Calculated properties

Within HSE06 on r²SCAN geometries, an In atom (neighbours O at 2.06, 2.15, 2.19, 2.20, 2.21 and 2.37 Å; nearest metal Ga at 3.09 Å; 3.48 Å from the defect) at interstitial H (charge 0; as H on metal; nearest metals Zn at 1.7 Å, Ga at 2.4 Å, Zn at 2.5 Å, Ga at 2.8 Å and In at 3.0 Å) in amorphous InGaZnO$_{4}$ cooled from the melt at 270 K/ps (remark: a learned potential made the glass; the structure isn't a minimum in HSE06; this form is never the stable one in HSE06) is found to have an integrated s spin density within the atom's PAW sphere of -0.001 electrons, a p-orbital spin population in the atom's PAW sphere of -0.001 electrons and a d component of the site-projected spin magnetisation (PAW sphere) of 0.001 electrons.
A Ga atom (neighbours O at 1.83, 1.84 and 1.89 Å; nearest metal Zn at 2.96 Å; 1.78 Å from the defect) with the most spin in its sphere at an O vacancy (charge +1; the missing O was bonded to 1 Ga and 2 Zn; nearest metals Ga at 1.8 Å, Zn at 1.9 Å, Zn at 2.6 Å, Zn at 2.8 Å and Zn at 2.9 Å) in amorphous Ga-Zn oxide (Ga:Zn = 1:5) was studied in HSE06 on r²SCAN geometries (remark: a learned potential made the glass; this form is never the stable one in HSE06), where its integrated s spin density within the atom's PAW sphere equals 0.093 electrons, its p-orbital spin population in the atom's PAW sphere equals 0.102 electrons and its d component of the site-projected spin magnetisation (PAW sphere) equals 0.011 electrons.
Within DFT-r2SCAN, an O atom (neighbours Zn at 1.93 Å (which has 3 O), In at 2.06 Å (5 O), Zn at 2.08 Å (4 O); 2.64 Å from the defect) at an O vacancy (charge +1; the missing O was bonded to 3 In and 1 Zn; nearest metals Zn at 1.8 Å, In at 2.1 Å, In at 2.1 Å, In at 2.9 Å and In at 3.1 Å) in amorphous oxide of In and Zn in the atomic ratio 1:1 (remark: a learned potential made the glass; it may ionize in a larger cell; this form is never the stable one in HSE06) is found to have an integrated s spin density within the atom's PAW sphere of 0.004 electrons and a p-orbital spin population in the atom's PAW sphere of 0.069 electrons.
An O atom (neighbours Ga at 1.83 Å (which has 4 O), Zn at 1.87 Å (3 O), Zn at 1.97 Å (4 O); 2.94 Å from the defect) at an O vacancy (charge +1; the missing O was bonded to 1 Ga and 2 Zn; nearest metals Zn at 1.6 Å, Ga at 1.8 Å, Zn at 2.4 Å, Ga at 3.2 Å and Zn at 3.4 Å) in amorphous oxide of Ga and Zn in the atomic ratio 1:2 was studied in LAK on r²SCAN geometries (remark: a learned potential made the glass; this form is never the stable one in HSE06), where its integrated s spin density within the atom's PAW sphere equals 0.003 electrons and its p-orbital spin population in the atom's PAW sphere equals 0.075 electrons.